Computed values

Within r²SCAN on HSE06 geometries, Au on Si's site next to S on Si's site in diamond cubic Si (Fd-3m) (charge 0, spin 1/2, about Cs symmetry, nucleus: Si with 4 Si at 2.35 to 2.36 Å, 5.86 Å from the atom with the most spin, mean of 2 alike) is found to have a N↑ − N↓ in the atom's Voronoi cell of 0.015 electrons.
A H interstitial defect paired with substitutional Y on the Hf site in monoclinic hafnium(IV) oxide (P2$_{1}$/c) (charge -1, spin 1/2, about C1 symmetry, nucleus: Hf with 7 O at 2.05 to 2.24 Å, 3.54 Å from the atom with the most spin) was studied in DFT-HSE06 (remark: this charge is never the stable one), where its N↑ − N↓ in the atom's Voronoi cell equals 0.011 electrons and its d-orbital spin population in the atom's PAW sphere equals 0.010 electrons.
Within r²SCAN on HSE06 geometries, a Pt interstitial defect in wurtzite gallium mononitride (charge +3, spin 1/2, about C1 symmetry, nucleus: Pt with 6 N at 2.05 to 2.40 Å and 4 Ga at 2.40 to 2.71 Å, part of the defect and with the most spin) (remark: this charge is never the stable one) is found to have a N↑ − N↓ in the atom's Voronoi cell of 0.452 electrons.
Substitutional Ta on the Zr site paired with substitutional Ge on the Zr site in monoclinic zirconium(IV) oxide (charge 0, spin 1/2, about C1 symmetry, nucleus: Zr with 7 O at 2.05 to 2.28 Å, 3.65 Å from the atom with the most spin) was studied in DD-PBE0 on HSE06 geometries (remark: this charge is never the stable one), where its N↑ − N↓ in the atom's Voronoi cell equals 0.012 electrons.
Substitutional vanadium on the Si site paired with substitutional B on the C site in 4H-carborundum (4H polytype, charge -1, spin 1/2, on the quasi-cubic site of C and the quasi-cubic site of Si, about Cs symmetry, nucleus: V with 3 C at 1.97 to 1.98 Å and 1 B at 2.00 Å, part of the defect and with the most spin) was studied in DD-PBE0 on HSE06 geometries (remark: a mean over unlike nuclei or directions; sensitive to the k-mesh), where its N↑ − N↓ in the atom's Voronoi cell equals 0.964 electrons.
Substitutional Hf on the La site paired with substitutional Hf on the La site in hexagonal lanthanum sesquioxide (charge -1, spin 1/2, about C1 symmetry, nucleus: Hf with 5 O at 2.05 to 2.16 Å, part of the defect, 7.63 Å from the atom with the most spin) was studied in PBEsol on HSE06 geometries (remark: this charge is never the stable one; the cell is far too small for this state), where its N↑ − N↓ in the atom's Voronoi cell equals 0.003 electrons.
Within r²SCAN on HSE06 geometries, the Sn–vacancy pair in carbon (Fd$\bar{3}$m) (charge 0, spin 1, about D3d symmetry, nucleus: C with 4 C at 1.54 to 1.55 Å, 2.41 Å from the atom with the most spin, mean of 6 alike) is found to have a N↑ − N↓ in the atom's Voronoi cell of 0.018 electrons.
Substitutional Ni on the Sn site in rutile tin(IV) oxide (charge +1, spin 1/2, about C2v symmetry, nucleus: O with 1 Ni at 1.85 Å and 2 Sn at 2.11 Å, 3.78 Å from the atom with the most spin) was studied in r²SCAN on HSE06 geometries, where its N↑ − N↓ in the atom's Voronoi cell equals 0.035 electrons.
Substitutional Bi on the Si site in α-quartz silicon(IV) oxide (charge 0, spin 1/2, about C1 symmetry, nucleus: Si with 4 O at 1.59 to 1.63 Å, 1.62 Å from the atom with the most spin) was studied in DD-PBE0 on HSE06 geometries, where its N↑ − N↓ in the atom's Voronoi cell equals 0.000 electrons.
An As monovacancy paired with substitutional Si on the As site in cubic gallium monoarsenide (charge -1, spin 1/2, about C1 symmetry, nucleus: Ga with 3 As at 2.51 to 2.65 Å and 1 Ga at 2.90 Å, 3.57 Å from the atom with the most spin) was studied in DFT-HSE06 (remark: this charge is never the stable one), where its N↑ − N↓ in the atom's Voronoi cell equals 0.046 electrons, its s-projected spin magnetization within the atom's PAW sphere equals 0.015 electrons, its local p-channel spin population (PAW-sphere projection) equals 0.009 electrons and its d-orbital spin population in the atom's PAW sphere equals 0.007 electrons.
Within r²SCAN on HSE06 geometries, substitutional Ta on the Hf site paired with substitutional La on the Zr site in ordered Hf$_{0.5}$Zr$_{0.5}$O$_{2}$ (Pc) (polar orthorhombic phase, Hf and Zr in alternate (001) planes, charge +1, spin 1/2, about C1 symmetry, nucleus: Hf with 7 O at 2.02 to 2.28 Å, 4.02 Å from the atom with the most spin) (remark: a lower, rearranged state exists) is found to have a N↑ − N↓ in the atom's Voronoi cell of 0.007 electrons.
An Al monovacancy paired with substitutional Y on the Al site in wurtzite aluminium nitride (P6$_{3}$mc) (charge -1, spin 1, about Cs symmetry, nucleus: Y with 5 N at 2.10 to 2.59 Å, part of the defect, 4.19 Å from the atom with the most spin) was studied in PBEsol on HSE06 geometries, where its N↑ − N↓ in the atom's Voronoi cell equals 0.015 electrons.
Within PBEsol on HSE06 geometries, Sn on Ge's site next to interstitial H in zinc-blende SiGe (F-43m) (an ordered alloy, charge 0, spin 1/2, about C3v symmetry, nucleus: Si with 4 Ge at 2.40 Å, 6.14 Å from the atom with the most spin, mean of 3 alike) (remark: this charge is never the stable one; sensitive to the k-mesh) is found to have a N↑ − N↓ in the atom's Voronoi cell of 0.010 electrons.
An O monovacancy paired with substitutional B on the Si site in hafnon (hafnium(IV) silicate) (charge +2, spin 1/2, about Cs symmetry, nucleus: Si with 4 O at 1.62 to 1.63 Å, 3.34 Å from the atom with the most spin, mean of 2 alike) was studied in DFT-HSE06, where its N↑ − N↓ in the atom's Voronoi cell equals -0.001 electrons and its local p-channel spin population (PAW-sphere projection) equals -0.001 electrons.
As on Ga's site in zinc-blende GaP (F-43m) (charge -1, spin 1/2, about C3v symmetry, nucleus: P with 4 Ga at 2.36 Å, 5.91 Å from the atom with the most spin, mean of 6 alike) was studied in r²SCAN on HSE06 geometries, where its N↑ − N↓ in the atom's Voronoi cell equals 0.006 electrons.
Substitutional Ag on the Ti site in rutile (titanium(IV) oxide) (charge -2, spin 1/2, about C2h symmetry, nucleus: Ti with 6 O at 1.85 to 2.00 Å, 3.58 Å from the atom with the most spin, mean of 4 alike) was studied in r²SCAN on HSE06 geometries, where its N↑ − N↓ in the atom's Voronoi cell equals 0.007 electrons.
Within DFT-HSE06, substitutional Hf on the Y site paired with substitutional F on the O site in cubic yttrium sesquioxide (charge -2, spin 1, on the Y site with 6 O at a mean 2.28 Å, about C1 symmetry, nucleus: Y with 5 O at 2.23 to 2.38 Å, with the most spin) is found to have a N↑ − N↓ in the atom's Voronoi cell of 0.211 electrons, a s-projected spin magnetization within the atom's PAW sphere of 0.010 electrons, a local p-channel spin population (PAW-sphere projection) of 0.039 electrons, a d-orbital spin population in the atom's PAW sphere of 0.090 electrons and a f-orbital spin population in the atom's PAW sphere of 0.005 electrons.
A substitutional Hg impurity in α-germanium (at the measured lattice, charge 0, spin 1, about C3v symmetry, nucleus: Ge with 4 Ge at 2.44 to 2.45 Å, 6.24 Å from the atom with the most spin, mean of 3 alike) was studied in PBEsol on HSE06 geometries (remark: the ground state is unsure; probably depends on the cell's size; sensitive to the k-mesh), where its N↑ − N↓ in the atom's Voronoi cell equals 0.019 electrons.
Substitutional Zr on the Al site paired with substitutional Mg on the Al site in corundum (aluminum(III) oxide) (charge +1, spin 1/2, about C1 symmetry, nucleus: Al with 6 O at 1.85 to 1.95 Å, 3.28 Å from the atom with the most spin) was studied in r²SCAN on HSE06 geometries, where its N↑ − N↓ in the atom's Voronoi cell equals -0.001 electrons.